Calculated properties

BaGaGe [P63/mmc], (10-14) surface; RPBE; adsorption energy of atomic nitrogen at the GGA-RPBE level: 0.24 eV
tetragonal WBaO4(001) slab; r2SCAN meta-GGA; molecular H2 adsorption energy (DFT, r2SCAN): -0.07 eV
TaScGe [P4/nmm]; r2SCAN+rVV10; enthalpy of formation: -0.68 eV per atom
Au3K3Sb2 [R-3m]; r2SCAN+rVV10; K_0: 25 GPa
Sb4Te3 [R-3m]; r2SCAN+rVV10; minimum site-exchange energy of two unlike atoms: 0.26 eV
SnMgAsP [I212121]; r2SCAN+rVV10; modulus of rigidity: 27 GPa; Young's modulus E: 70 GPa
GaZnCuSe3(112) slab [Cm]; r2SCAN meta-GGA; E_surf: 0.43 J/m^2
Ru2La3B2N3 [I4/mmm], neutral nitrogen vacancy defect; r2SCAN meta-GGA; change in total cell magnetization due to one vacancy: 1.08 Bohr magnetons